Computed values

1. NbMo3S3Se5 (Cm), neutral Mo vacancy (next to 2 S and 4 Se), 24-atom cell, from the pure elements: r²SCAN (remark: doubtful: it includes the strain energy of another functional's geometry) defect formation energy 5.35 eV
2. Li2InAlSe4 (I-42m), neutral Cu interstitial, pure-element reservoirs, 40-atom supercell: r2SCAN+rVV10 defect formation energy 1.90 eV
3. KBaSb (P31m), neutral Ba vacancy, pure-element reservoirs, 27-atom supercell: MACE-MPA-0 (machine-learned potential) defect formation energy 1.80 eV
4. La3Au2Cu4 (C2/m), neutral Au vacancy, pure-element reservoirs, 27-atom supercell: HSE06 (remark: doubtful: it includes the strain energy of another functional's geometry) defect formation energy 1.83 eV
5. Ag12InSn3 (P4/mmm), neutral Sn vacancy (site 2 of 2), pure-element reservoirs, 32-atom supercell: r²SCAN defect formation energy 0.51 eV
6. TiIr5 (Cmmm), neutral Ti vacancy, 36-atom cell, Ir-rich: HSE06 (remark: doubtful: it includes the strain energy of another functional's geometry) defect formation energy 2.69 eV
7. La2Pd2In (P4/mbm), neutral Pd antisite on the In site, pure-element reservoirs, 30-atom supercell: PET-MAD-S 1.6 (machine-learned potential) defect formation energy 0.45 eV
8. Ta5GaB2 (Fmmm), neutral Ga vacancy, 32-atom cell, from the pure elements: r²SCAN defect formation energy 4.26 eV
9. NbTi3O8 (C2/m), neutral O vacancy (site 2 of 3), 36-atom cell, from the pure elements: r²SCAN defect formation energy 5.73 eV
10. Pd3Pt5Si2Ge6 (Pm), neutral Pd antisite on the Pt site (next to 5 Ge, 2 Pd, 2 Pt and 1 Si), pure-element reservoirs, 32-atom supercell: HSE06 (remark: doubtful: it includes the strain energy of another functional's geometry) defect formation energy 0.13 eV
11. Ba2CaRuO6 (I4/m), neutral Ba vacancy, pure-element reservoirs, 30-atom supercell: r²SCAN (remark: not the ground state; doubtful: it includes the strain energy of another functional's geometry) defect formation energy 8.14 eV
12. In3GaAl2As6 (Cm), neutral Al vacancy (site 1 of 2), pure-element reservoirs, 36-atom supercell: OFR2 (remark: doubtful: it includes the strain energy of another functional's geometry) defect formation energy 4.14 eV
13. InAl3P2As2 (Pm), neutral P self-interstitial, pure-element reservoirs, 32-atom supercell: MS0 (remark: doubtful: it includes the strain energy of another functional's geometry) defect formation energy 2.87 eV
14. RuPd5GeSi2 (Amm2), neutral Pd vacancy (site 1 of 3), pure-element reservoirs, 36-atom supercell: HSE06 (remark: doubtful: it includes the strain energy of another functional's geometry) defect formation energy 1.69 eV
15. Sr4AuZn3 (Pmm2), neutral Zn vacancy (site 3 of 3), pure-element reservoirs, 32-atom supercell: PBEsol defect formation energy 0.62 eV
16. Sn5Ge6C (Cm), neutral C self-interstitial, pure-element reservoirs, 36-atom supercell: r²SCAN defect formation energy 1.21 eV
17. NbW3Se5Te3 (Cm), neutral Se vacancy (site 1 of 5), pure-element reservoirs, 24-atom supercell: r2SCAN+SOC (remark: doubtful: it includes the strain energy of another functional's geometry) defect formation energy 3.29 eV
18. Y8Te (P-62m), neutral Xe interstitial, Y-rich limit, 27-atom supercell: mBEEF (remark: doubtful: it includes the strain energy of another functional's geometry) defect formation energy 4.86 eV
19. Pd5Cu5B2 (F-43m), neutral Cu vacancy (14-fold site), pure-element reservoirs, 24-atom supercell: r²SCAN defect formation energy 1.13 eV
20. SrIrIn6 (Pmma), neutral Ir vacancy, pure-element reservoirs, 32-atom supercell: r2SCAN+SOC (remark: doubtful: it includes the strain energy of another functional's geometry) defect formation energy 1.41 eV
21. TlAsSe3 (P2_1), neutral As vacancy, pure-element reservoirs, 40-atom supercell: PET-OMAD-S (machine-learned potential) defect formation energy 0.64 eV
22. SrPdZnGa (R3m), neutral Pd antisite on the Ga site, pure-element reservoirs, 32-atom supercell: HSE06 (remark: doubtful: it includes the strain energy of another functional's geometry) defect formation energy -0.34 eV
23. NaIn2GaF6 (Fm-3m), neutral Li interstitial, pure-element reservoirs, 40-atom supercell: PET-OMat-S (machine-learned potential) defect formation energy -0.57 eV
24. Ga2Al3As4Sb (Imm2), neutral H interstitial, pure-element reservoirs, 30-atom supercell: r²SCAN defect formation energy 2.00 eV
25. Cs3AgF4 (Immm), neutral Ag vacancy, pure-element reservoirs, 32-atom supercell: HSE06 (remark: doubtful: it includes the strain energy of another functional's geometry) defect formation energy 0.93 eV
26. NaO (Cmce), neutral Na vacancy, O-rich limit, 32-atom supercell: SevenNet-l3i5 (machine-learned potential) defect formation energy -0.14 eV
27. Mg14InSn (P4/mmm), neutral Mg interstitial, 32-atom cell, from the pure elements: AM05 (remark: doubtful: it includes the strain energy of another functional's geometry) defect formation energy 2.08 eV
28. Ta3CSe3, neutral C vacancy in a sheet, 28-atom cell, from the pure elements: PET-MAD-S 1.6 (machine-learned potential) defect formation energy 2.98 eV
29. Ca2IrSn8 (P4/mmm), neutral Ca antisite on the Sn site (site 3 of 3), pure-element reservoirs, 33-atom supercell: r²SCAN defect formation energy -1.08 eV
30. LiBaBi (P4/nmm), neutral Li vacancy, pure-element reservoirs, 24-atom supercell: SevenNet-l3i5 (machine-learned potential) defect formation energy 0.94 eV
31. Ga7NP2As4 (P1), neutral Ga vacancy (site 5 of 7), 28-atom cell, from the pure elements: r2SCAN+D3(BJ)-ATM defect formation energy 4.33 eV
32. NiGeP3 (Cc), neutral B interstitial, pure-element reservoirs, 30-atom supercell: MACE-MPA-0 (machine-learned potential) defect formation energy 1.19 eV